## monoclinic Y6C3I2 [C2/m]
DFT (r2SCAN) results
enthalpy of formation: -0.74 eV atom⁻¹

## Sc20Ti20BN30 [Cm], no spin
DFT (r2SCAN) results
enthalpy of formation: -1.80 eV atom⁻¹

## KSnBr2F [P21/m]
rev-vdW-DF2 results
enthalpy of formation: -1.71 eV atom⁻¹

## monoclinic Tl2Pb2Te3 [C2/c]
r²SCAN+rVV10 results
enthalpy of formation: -0.35 eV atom⁻¹

## tetragonal KTlGeTe5 [I4/mcm]
r²SCAN+rVV10 results
enthalpy of formation: -0.39 eV atom⁻¹

## monoclinic niobium iridium tetratelluride (NbIrTe4) [P2/m], NM calculation
r²SCAN+rVV10 results
enthalpy of formation: -0.28 eV atom⁻¹

## cubic Mn2VGe [Fm-3m]
DFT (r2SCAN) results
enthalpy of formation: -0.25 eV atom⁻¹

## monoclinic BaSn3S4 [Pm]
r²SCAN+rVV10 results
enthalpy of formation: -0.99 eV atom⁻¹